Computed values

Crystal & Case & Functional & Remark & Energy per atom relative to the bulk metal [eV] \\
\hline
Pd ad-cluster of 5 atoms on Mo(110) & most favorable adsorption geometry found, cluster unreacted with the surface & RPBE & the same calculation in r2SCAN+rVV10 missed its lab check; this method wrongly makes the bulk metal magnetic & -0.74 \\